BaCd3Sn2O8 (space group Pm) was studied in r2SCAN, where its average electron effective mass equals 0.24 m_0.
Na4HCl2Br (space group P2/m) was studied in r2SCAN, where its average electron effective mass equals 0.57 m_0.